H segregated to the Σ11 (113)[1$\bar{1}$0] symmetric tilt GB in face-centred cubic Rh (interstitial dopant, areal concentration 8.35×10¹⁸ m⁻²) was studied in r²SCAN + Landauer transport (remark: this method missed its lab check on pure metals' clean boundaries), where its additional specific resistance due to the solute equals 0.039 fΩ m², its specific resistance (resistance × area) equals 0.233 fΩ m², its mean reflection coefficient for electrons equals 35.5 % and its area-normalized Landauer conductance equals 1.523 ×10¹⁵ S/m².

Within r²SCAN + Landauer transport, Si_Ru substitution at the Σ3 (112)[1$\bar{1}$0] STGB in CsCl-type RuAl (solute coverage 1.15 atoms/nm²) (remark: this method missed its lab check on pure metals' clean boundaries; may not be converged) is found to have an additional specific resistance due to the solute of 0.231 fΩ m², a specific resistance (resistance × area) of 0.886 fΩ m², a mean reflection coefficient for electrons of 54.7 % and an area-normalized Landauer conductance of 0.6171 ×10¹⁵ S/m².

Within PBEsol + Landauer transport, the Al-doped Σ3 (112)[1$\bar{1}$0] symmetric tilt grain boundary of fcc Cu (on Cu sites, solute coverage 1.6 atoms/nm²) (remark: the same calculation in r2SCAN missed its lab check on pure metals' clean boundaries; may not be converged) is found to have an additional specific resistance due to the solute of 0.027 fΩ m², a specific resistance (resistance × area) of 0.131 fΩ m², a mean reflection coefficient for electrons of 12.9 % and an area-normalized Landauer conductance of 0.9831 ×10¹⁵ S/m².

Within r²SCAN + Landauer transport, P segregated to the (21$\bar{3}$1) twin boundary in hexagonal close-packed Ru (interstitial dopant, areal concentration 1.07×10¹⁸ m⁻²) (remark: this method missed its lab check on pure metals' clean boundaries; may not be converged) is found to have an additional specific resistance due to the solute of 0.002 fΩ m², a specific resistance (resistance × area) of 0.769 fΩ m², a mean reflection coefficient for electrons of 53.9 % and an area-normalized Landauer conductance of 0.7004 ×10¹⁵ S/m².

Within r²SCAN + Landauer transport, the P-decorated Σ7(321)/[$\bar{1}$11] STGB in bcc-Mo (on Mo sites, solute coverage 2.69 atoms/nm²) (remark: this method missed its lab check on pure metals' clean boundaries; the solute changed the boundary's structure; may not be converged) is found to have an additional specific resistance due to the solute of 0.283 fΩ m², a specific resistance (resistance × area) of 1.05 fΩ m², a mean reflection coefficient for electrons of 55.5 % and an area-normalized Landauer conductance of 0.5293 ×10¹⁵ S/m².

Within PBEsol + Landauer transport, substitutional Ti (on Si) at the (101) twin interface in Strukturbericht C54 TiSi$_{2}$ (coverage of 2.49 solute atoms per nm², with c the longest axis and a the shortest) (remark: the same calculation in r2SCAN missed its lab check on pure metals' clean boundaries; may not be converged) is found to have an additional specific resistance due to the solute of 1.33 fΩ m², a specific resistance (resistance × area) of 2.30 fΩ m², a mean reflection coefficient for electrons of 59.7 % and an area-normalized Landauer conductance of 0.2590 ×10¹⁵ S/m².

Within PBEsol + spin-orbit coupling + Landauer transport, C at the Σ5 (210)[001] symmetric tilt grain boundary in fcc Ir (interstitial, 6.05 solute atoms per nm²) (remark: the same calculation in r2SCAN missed its lab check on pure metals' clean boundaries; the solute changed the boundary's structure; may not be converged) is found to have an additional specific resistance due to the solute of 0.396 fΩ m², a specific resistance (resistance × area) of 0.893 fΩ m², a mean reflection coefficient for electrons of 63.6 % and an area-normalized Landauer conductance of 0.7125 ×10¹⁵ S/m².

Within PBEsol + Landauer transport, Ru_Al substitution at the Σ3 (112)[1$\bar{1}$0] STGB in CsCl-type NiAl (solute coverage 2.49 atoms/nm²) (remark: the same calculation in r2SCAN missed its lab check on pure metals' clean boundaries; a lower, rearranged form isn't counted; the solute changed the boundary's structure; may not be converged) is found to have an additional specific resistance due to the solute of 0.249 fΩ m², a specific resistance (resistance × area) of 0.530 fΩ m², a mean reflection coefficient for electrons of 35.7 % and an area-normalized Landauer conductance of 0.6744 ×10¹⁵ S/m².